Calculated properties

[B3LYP] β-cesium lead triiodide, (001) in-plane biaxial strain of -4.5%: calculated smallest direct gap = 2.029 eV
[HSE06@PBE] trigonal ordered W0.5Mo0.5Te2 (P-3m1), biaxially strained by +1.6% in the (0001) plane, cell otherwise fixed: calculated smallest direct gap = 1.319 eV